Calculated properties

We ran CCSD(T) with measured sublimation enthalpies on the reaction Ir(EtCp)(cod)(g) + 27/8 HCHO(g) → Ir(s) + 21/8 cyclo[C(CHCH3)CHCHCHCH](g) + 27/8 H2O(g) (cod: 1,5-cyclooctadiene) and found that its reaction enthalpy at 298 K is -1.02 eV.
When the reaction Ru(acac)2(CO)2(g) + 6 Al(C2H5)3(g) → RuAl6(s) + 2 CH3CCC(CH3)O(g) + 11 C2H4(g) + 7 C2H6(g) + 2 CO(g) + H2(g) + 2 H2O(g) (acac: acetylacetonate) is calculated with ωB97M-V with measured sublimation enthalpies and rev-vdW-DF2's formation energy of the solid (remark: this method missed its lab check), the reaction enthalpy at 298 K is 7.15 eV.
We ran ωB97M(2) with measured sublimation enthalpies and rev-vdW-DF2's formation energy of the solid on the reaction Rh(acac)3(g) + Al(CH3)3(g) → RhAl(s) + 6 C2H4(g) + 6 CO(g) + 3 H2(g) (acac: acetylacetonate) (remark: the same calculation in ωB97M-V missed its lab check) and found that its reaction enthalpy at 298 K is 6.56 eV.
We ran ωB97M(2) with measured sublimation enthalpies and rev-vdW-DF2's formation energy of the solid on the reaction 2 [IrCl3]2(g) + 18 SiH2I2(g) → Ir4Si5(s) + 9 SiI4(g) + 4 SiHCl3(g) + 16 H2(g) (remark: the same calculation in ωB97M-V missed its lab check) and found that its reaction enthalpy at 298 K is -23.82 eV.
When the reaction Ti(N(CH3)2)3Cp(g) + 2 SiH3CH3(g) → TiSi2(s) + 7/5 CpH(g) + 3 CH3NCH2(g) + 29/5 H2(g) is calculated with CCSD(T) with measured sublimation enthalpies and rev-vdW-DF2's formation energy of the solid, the reaction enthalpy at 298 K is 5.06 eV.
We ran ωB97M-V with measured sublimation enthalpies on the reaction MoH2(EtCp)2(g) + 4 CH3CH(CH3)OH(g) → Mo(s) + 4 CH3C(CH3)O(g) + 7 C2H4(g) (remark: this method missed its lab check) and found that its reaction enthalpy at 298 K is 4.32 eV.
We ran ωB97M(2) with measured sublimation enthalpies and rev-vdW-DF2's formation energy of the solid on Ta(CH3)3Cl2(g) + 3 Al(CH3)3(g) → Al3Ta(s) + 5 C2H6(g) + 2 CH3Cl(g) (remark: the same calculation in ωB97M-V missed its lab check) and found that its reaction enthalpy at 298 K is -1.99 eV.
When the reaction Ru(cod)(CO)3(g) + 4 N2H4(g) → Ru(s) + 8 HCN(g) + 3 CO(g) + 10 H2(g) (cod: 1,5-cyclooctadiene) is calculated with ωB97M(2) with measured sublimation enthalpies (remark: the same calculation in ωB97M-V missed its lab check), the reaction enthalpy at 298 K is 8.24 eV.
When the reaction IrH(PF3)4(g) + SiH3CH3(g) → IrSi(s) + 4 PF3(g) + 3/2 H2(g) + CH4(g) is calculated with ωB97M-V with measured sublimation enthalpies and rev-vdW-DF2's formation energy of the solid (remark: this method missed its lab check), the reaction enthalpy at 298 K is 0.72 eV.
We ran ωB97M(2) with measured sublimation enthalpies and rev-vdW-DF2's formation energy of the solid on the reaction 2 Ni(Me-amd)2(g) + 1/2 Si2H6(g) → Ni2Si(s) + 4 CH3NC(CH3)NCH2(g) + 7/2 H2(g) (Me-amd: N,N'-dimethylacetamidinate) (remark: the same calculation in ωB97M-V missed its lab check) and found that its reaction enthalpy at 298 K is 2.67 eV.
When the reaction 1/2 [RhCl(CO)2]2(g) + HCHO(g) → Rh(s) + 3 CO(g) + 1/2 H2(g) + HCl(g) is calculated with CCSD(T) with measured sublimation enthalpies, the reaction enthalpy at 298 K is 0.85 eV.
We ran ωB97M(2) with measured sublimation enthalpies and rev-vdW-DF2's formation energy of the solid on the reaction Ni(dmap)2(g) + 2 SiH3CH3(g) → NiSi2(s) + 2 CH3CHCHN(CH3)CH3(g) + 2 CO(g) + 7 H2(g) (dmap: 1-dimethylamino-2-propoxide) (remark: the same calculation in ωB97M-V missed its lab check) and found that its reaction enthalpy at 298 K is 3.59 eV.
When the reaction Co(CO)4(g) + 2/3 Si3H8(g) → CoSi2(s) + 4 CO(g) + 8/3 H2(g) is calculated with ωB97M(2) with measured sublimation enthalpies and rev-vdW-DF2's formation energy of the solid (remark: the same calculation in ωB97M-V missed its lab check), the reaction enthalpy at 298 K is 0.95 eV.
We ran ωB97M-V with measured sublimation enthalpies and rev-vdW-DF2's formation energy of the solid on the reaction RhH(PF3)4(g) + SiHCl3(g) + 1/2 H2(g) → RhSi(s) + 4 PF3(g) + 3 HCl(g) (remark: this method missed its lab check) and found that its reaction enthalpy at 298 K is 2.17 eV.
We ran CCSD(T) with measured sublimation enthalpies and rev-vdW-DF2's formation energy of the solid on the reaction Ni(PF3)4(g) + AlH3(N(CH3)3)(g) → NiAl(s) + N(CH3)3(g) + 4 PF3(g) + 3/2 H2(g) and found that its reaction enthalpy at 298 K is 0.67 eV.
When the reaction Ta(CH3)3Cl2(g) + 5 AlI3(g) → Ta(s) + 3 Al(CH3)I2(g) + 2 AlClI2(g) + 5/2 I2(g) is calculated with ωB97M-V with measured sublimation enthalpies (remark: this method missed its lab check), the reaction enthalpy at 298 K is 3.09 eV.
When the reaction 3 Ir(EtCp)(cod)(g) + 5/3 Si3H8(g) → Ir3Si5(s) + 3 cyclo[C(CHCH3)CHCHCHCH](g) + 3 CHCCCH(g) + 6 C2H2(g) + 103/6 H2(g) (cod: 1,5-cyclooctadiene) is calculated with CCSD(T) with measured sublimation enthalpies and rev-vdW-DF2's formation energy of the solid, the reaction enthalpy at 298 K is 23.64 eV.
We ran CCSD(T) with measured sublimation enthalpies on the reaction Ni(dmap)2(g) → Ni(s) + 2 CH3N(CH3)CH2C(CH3)O(g) + H2(g) (dmap: 1-dimethylamino-2-propoxide) and found that its reaction enthalpy at 298 K is 1.46 eV.
When PtF6(g) + 5/6 Si3H8(g) → PtSi(s) + 3/2 SiF4(g) + 10/3 H2(g) is calculated with ωB97M(2) with measured sublimation enthalpies and rev-vdW-DF2's formation energy of the solid (remark: the same calculation in ωB97M-V missed its lab check), the reaction enthalpy at 298 K is -20.55 eV.
We ran ωB97M-V with measured sublimation enthalpies and rev-vdW-DF2's formation energy of the solid on the reaction Ta(CH3)3Cl2(g) + 7 SiH4(g) → TaSi2(s) + 3 SiH3CH3(g) + 2 SiH3Cl(g) + 13/2 H2(g) (remark: this method missed its lab check) and found that its reaction enthalpy at 298 K is -3.83 eV.
When the reaction 1/2 [RuF5]2(g) + 9/8 Si2H6(g) → RuSi(s) + 5/4 SiF4(g) + 27/8 H2(g) is calculated with ωB97M-V with measured sublimation enthalpies and rev-vdW-DF2's formation energy of the solid (remark: this method missed its lab check), the reaction enthalpy at 298 K is -13.11 eV.
We ran ωB97M(2) with measured sublimation enthalpies and rev-vdW-DF2's formation energy of the solid on the reaction Ir(C2H4)2Cp(g) + 2 Al(C2H5)3(g) → IrAl(s) + Al(C2H5)2Cp(g) + 5 C2H4(g) + C2H6(g) + H2(g) (remark: the same calculation in ωB97M-V missed its lab check) and found that its reaction enthalpy at 298 K is 0.51 eV.
When the reaction Ti(CH3)2Cp2(g) + 3 Al(C2H5)3(g) → Al3Ti(s) + 12/5 CpH(g) + 9 C2H4(g) + 53/10 H2(g) is calculated with ωB97M(2) with measured sublimation enthalpies and rev-vdW-DF2's formation energy of the solid (remark: the same calculation in ωB97M-V missed its lab check), the reaction enthalpy at 298 K is 8.76 eV.
When the reaction 3 Mo(N(CH3)2)4(g) + SiH3CH3(g) → Mo3Si(s) + 12 CH3NCH2(g) + 7 H2(g) + CH4(g) is calculated with ωB97M(2) with measured sublimation enthalpies and rev-vdW-DF2's formation energy of the solid (remark: the same calculation in ωB97M-V missed its lab check), the reaction enthalpy at 298 K is 5.35 eV.